Simulation summary

## ordered Hf0.5Zr0.5O2 (Pc), tantalum–strontium defect pair (Ta_Hf–Sr_Hf), polar orthorhombic phase, Hf and Zr in alternate (001) planes, charge -2, spin 1/2, about C1 symmetry, nucleus: Ta with 7 O at 2.02 to 2.33 Å, part of the defect and with the most spin
HSE06 results
remark: transition-metal guests' couplings missed their lab check; much of the isotropic part may be the PAW potential's error; the PAW potential made test molecules' isotropic parts too large; the orbital term is left out, and may be large; the isotropic part lacks core polarization; in a test radical the isotropic part was over 25% off the all-electron value
isotropic ¹⁸¹Ta hyperfine coupling a: -461 MHz